- matlockite-type SrFCl (P4/nmm): r2SCAN electron effective mass 0.54 mₑ
- Al₅As₄InP₂ (Pmm2, #25), under biaxial strain of +1.2% in the (010) plane: PBEsol electron effective mass 0.31 mₑ
- AsLi₆O₈P (P23, #195): mBJ electron effective mass 0.88 mₑ
- ZrSiO₄ (zirconium orthosilicate) (Cmmm, #65): PBE electron effective mass 0.55 mₑ